DFT results

Crystal, Space group, System, Method, Result
Mg3GeS4, R3m, -, HSE, calculated minimum direct band gap 0.53 eV; calculated density 3.12 g/cm³
O2 Sc2 Se11 Ta4, C2/m, -, "r²SCAN+rVV10, harmonic", "frequency of the lowest-lying optic mode at the Brillouin-zone centre (r²SCAN, imaginary taken as negative) -116 cm-1; max. phonon frequency at q = 0 (r2SCAN, without NAC) 817 cm-1; lowest r2SCAN vibrational frequency among modes that double the unit cell (negative for an imaginary mode) -115 cm-1; largest imaginary phonon frequency (r2SCAN, given as negative, 0 if none) -116 cm-1; r2SCAN+rVV10 maximum phonon frequency ω_max 817 cm-1"
Hg1 Pt4 S5, C2/c, start: r²SCAN, GW (G0W0@r²SCAN), calculated electronic band gap 1.80 eV
B2 Hf1 Tc1 Ti1, Pmc2₁, -, r²SCAN, electrical resistivity at 300 K 14.2 μΩ-cm
CaAg2Al3, P6/mmm, -, r²SCAN, frequency of the highest optical mode at q = 0 neglecting LO–TO splitting 394 cm-1; lowest optical phonon frequency 103 cm-1; frequency of Ca vibrating in phase with its periodic images 161 cm-1
Nb1 O15 P5, P1, -, r²SCAN, volume per atom 13.8 Å³ per atom
vacancy-ordered double perovskite Cs₂SnBr₆, -, -, r²SCAN+rVV10 with independent particles and r²SCAN+rVV10's gap, high-frequency dielectric constant ε∞ in the independent-particle approximation 3.82; variation of the optical absorption onset with polarisation 0.00 eV
Cl3 I1 N1 V1, P1̄, -, r²SCAN+D4, calculated density 3.14 g/cm³; formation energy ΔEcp relative to the most competing phases 280 meV atom⁻¹
Br1 In1 Se1, P3m1, -, r²SCAN+rVV10, layer exfoliation energy 15.3 meV Å⁻²
Ba1 Mg3 Pd2, P6/mmm, -, GGA-PBEsol, volume per atom 22.5 Å³ per atom
B1 H6 K1 Rb2, P3m1, -, r²SCAN+rVV10, formation enthalpy -0.37 eV per atom
In1 N4 Nb1 Ti1, Cmc2₁, -, HSE, calculated electronic band gap 1.10 eV